Simulation summary

Q: What does DFT (LDA) give for Au2InSn in Cm?
A: The density of states N(E) averaged over approximately EF ± 0.4 eV is 0.403 states/eV per atom.

Q: What does v2-sregTM give for NbW₂Mo₃Co₇ intermetallic in R3m, rhombohedral?
A: The density of states N(E) averaged over approximately EF ± 0.4 eV is 1.197 states/eV per atom, the spin polarization near the Fermi level is -10.48 % and the largest single-site spin moment (m_max) is 1.361 μ_B.

Q: What does DFT-r2SCAN give for As₄Ba₂Cr₄N in Pmmm, orthorhombic (FM ordering)?
A: The density of states N(E) averaged over approximately EF ± 0.4 eV is 0.435 states/eV per atom, the spin polarization near the Fermi level is 43.01 % and the largest single-site spin moment (m_max) is 3.658 μ_B.

Task: estimate the r²SCAN+rVV10 result for ordered Mo₀.₅W₀.₅Si₂ in P4/nmm, tetragonal ((001) biaxial strain, ε = +1%).
Answer: density of states N(E) averaged over approximately EF ± 0.4 eV 0.090 states/eV per atom

Q: What does HISS give for La₄Zn₄InGa₃ intermetallic in Pm, monoclinic?
A: The density of states N(E) averaged over approximately EF ± 0.4 eV is 0.405 states/eV per atom.

Q: What does DFT (LDA) give for Br₂FeH₄O₂ in C2/m, monoclinic (up-up-down-down spin configuration)?
A: The density of states N(E) averaged over approximately EF ± 0.4 eV is 0.346 states/eV per atom, the largest single-site spin moment (m_max) is 3.482 μ_B and the energy referenced to the calculation started from parallel spins is -3.064 meV per Fe atom.

Q: What does DFT-r2SCAN give for Ti2Co4CuAg in P4/mmm (at 10 GPa) (remark: doubtful)?
A: The density of states N(E) averaged over approximately EF ± 0.4 eV is 0.435 states/eV per atom, the spin polarization near the Fermi level is -66.37 % and the largest single-site spin moment (m_max) is 1.105 μ_B.

Q: What does mBEEF give for Co₆Ge₂NiSi₂ in P3m1, trigonal?
A: The density of states N(E) averaged over approximately EF ± 0.4 eV is 0.570 states/eV per atom, the spin polarization near the Fermi level is -24.70 % and the largest single-site spin moment (m_max) is 1.871 μ_B.

Task: estimate the rSCAN result for Cu₄Cd₃SnBi₄ intermetallic in P4̄3m, cubic.
Answer: density of states N(E) averaged over approximately EF ± 0.4 eV 0.341 states/eV per atom

Task: estimate the DFT-PBEsol result for CrPd₆In intermetallic in P4/mmm, tetragonal (under uniaxial strain of +0.5% in the [100] direction).
Answer: density of states N(E) averaged over approximately EF ± 0.4 eV 0.912 states/eV per atom, largest single-site spin moment (m_max) 2.767 μ_B, elastic strain energy 0.109 meV atom⁻¹ and σ_uniaxial (tensile > 0) 0.472 GPa

Q: What does DFT-PBEsol give for MnNi₂ intermetallic in C2/m, monoclinic (under uniaxial strain of +2.25% in the [010] direction, other dimensions fixed)?
A: The density of states N(E) averaged over approximately EF ± 0.4 eV is 1.185 states/eV per atom, the largest single-site spin moment (m_max) is 2.829 μ_B, the elastic strain energy is 4.879 meV atom⁻¹ and the σ_uniaxial (tensile > 0) is 6.566 GPa.

Q: What does DFT-r2SCAN give for cesium cobalt fluoride (Cs₂CoF₅) in P4/mmm, tetragonal?
A: The density of states N(E) averaged over approximately EF ± 0.4 eV is 0.354 states/eV per atom and the largest single-site spin moment (m_max) is 3.145 μ_B.

Task: estimate the TASK result for barium thallium oxide (Ba₃Tl₂O₆) in I4/mmm, tetragonal (with the lattice vectors of Ba₃In₂O₆).
Answer: density of states N(E) averaged over approximately EF ± 0.4 eV 0.045 states/eV per atom

Q: What does DFT-r2SCAN give for Al₂In₄N₃P₃ in P3m1, trigonal (with the lattice vectors of In₄Al₂N₃As₃)?
A: The density of states N(E) averaged over approximately EF ± 0.4 eV is 0.076 states/eV per atom.

Task: estimate the DFT-r2SCAN result for AgAu₇CuSn₂ intermetallic in Cm, monoclinic (under uniaxial strain of -2.25% in the [100] direction, other dimensions fixed).
Answer: density of states N(E) averaged over approximately EF ± 0.4 eV 0.297 states/eV per atom, elastic strain energy 4.330 meV atom⁻¹ and σ_uniaxial (tensile > 0) -3.458 GPa

Task: estimate the mTASK result for CuRh₅Al₉ intermetallic in R3, rhombohedral (under 6 GPa pressure).
Answer: density of states N(E) averaged over approximately EF ± 0.4 eV 0.364 states/eV per atom

Task: estimate the r²SCAN+rVV10 result for Y₂ScZn₆Al₆ intermetallic in Fmmm, orthorhombic.
Answer: density of states N(E) averaged over approximately EF ± 0.4 eV 0.259 states/eV per atom

Q: What does DFT-PBEsol give for Cu₂SeSnTe₂ in Cmc2₁, orthorhombic (with the lattice vectors of Cu₂GeSeTe₂)?
A: The density of states N(E) averaged over approximately EF ± 0.4 eV is 0.271 states/eV per atom.

Q: What does DFT-HSE06 give for ZrTaV₄ intermetallic in I4̄m2, tetragonal (remark: doubtful: the average over energy may be far from the value at the Fermi level itself, and can even change the other way)?
A: The density of states N(E) averaged over approximately EF ± 0.4 eV is 1.232 states/eV per atom.

Task: estimate the DFT-r2SCAN result for magnesium manganese oxide (MgMn₂O₄) in Fd3̄m, cubic (with the lattice vectors of MgNi₂O₄).
Answer: density of states N(E) averaged over approximately EF ± 0.4 eV 0.544 states/eV per atom, spin polarization near the Fermi level 98.75 % and largest single-site spin moment (m_max) 3.758 μ_B

Q: What does DFT-r2SCAN give for manganese phosphide (Mn₃P) in I4̄, tetragonal (under uniaxial strain of -1.6% in the [001] direction)?
A: The density of states N(E) averaged over approximately EF ± 0.4 eV is 0.576 states/eV per atom, the spin polarization near the Fermi level is -18.17 % and the largest single-site spin moment (m_max) is 3.407 μ_B.

Q: What does optPBE-vdW give for Ba₄ZnAg₂Al intermetallic in Pmm2, orthorhombic (Pmm2-ordered, unlike-pair fraction 50%)?
A: The density of states N(E) averaged over approximately EF ± 0.4 eV is 0.951 states/eV per atom.

Task: estimate the DFT-PBEsol result for FeIr₉Cu₂ intermetallic in P4/mmm, tetragonal.
Answer: density of states N(E) averaged over approximately EF ± 0.4 eV 1.319 states/eV per atom and spin polarization near the Fermi level 8.59 %

Q: What does r²SCAN+SOC give for CsTlTcFCl5 in P42mc?
A: The density of states N(E) averaged over approximately EF ± 0.4 eV is 0.850 states/eV per atom and the relative energy E_rel (reference: Imm2 ordering) is -3.087 meV atom⁻¹.

Task: estimate the DFT-PBEsol result for lead mercury telluride (PbHg₃Te₄) in Amm2, orthorhombic (atomic ordering with Imm2 symmetry) (remark: doubtful: a label or description may not fit the structure that was computed).
Answer: density of states N(E) averaged over approximately EF ± 0.4 eV 0.236 states/eV per atom and relative energy E_rel (reference: Amm2 ordering) 0.004 meV atom⁻¹

Task: estimate the optPBE-vdW result for Cu₂GeSTe₃Zn in Amm2, orthorhombic.
Answer: density of states N(E) averaged over approximately EF ± 0.4 eV 0.362 states/eV per atom

Task: estimate the WC result for Co₂Ge₃Ni₅Si in P3m1, trigonal.
Answer: density of states N(E) averaged over approximately EF ± 0.4 eV 0.667 states/eV per atom

Task: estimate the DFT-r2SCAN result for SnCd3Se4 in P2/c.
Answer: density of states N(E) averaged over approximately EF ± 0.4 eV 0.071 states/eV per atom and relative energy E_rel (reference: I4/mmm ordering) -12.05 meV atom⁻¹

Q: What does DFT-r2SCAN give for Pd₂AgCu₃ intermetallic in I4/mmm, tetragonal?
A: The density of states N(E) averaged over approximately EF ± 0.4 eV is 0.266 states/eV per atom, the Hill shear modulus is 42.63 GPa, the aggregate Young's modulus Y (VRH) is 117.3 GPa, the C11 is 258.3 GPa, the C12 is 64.65 GPa and the C13 is 147.4 GPa.

Task: estimate the DFT-PBEsol result for TaNb3As4 in P21/m (at 3 GPa).
Answer: density of states N(E) averaged over approximately EF ± 0.4 eV 0.625 states/eV per atom

Q: What does TM give for PtFe15 in Pm-3m?
A: The density of states N(E) averaged over approximately EF ± 0.4 eV is 0.818 states/eV per atom, the spin polarization near the Fermi level is 17.72 % and the largest single-site spin moment (m_max) is 2.437 μ_B.

Q: What does DFT-r2SCAN give for Ba₂Mg₄CoPt intermetallic in Amm2, orthorhombic (Amm2-ordered, unlike-pair fraction 67%)?
A: The density of states N(E) averaged over approximately EF ± 0.4 eV is 0.565 states/eV per atom, the spin polarization near the Fermi level is -4.61 % and the largest single-site spin moment (m_max) is 1.796 μ_B.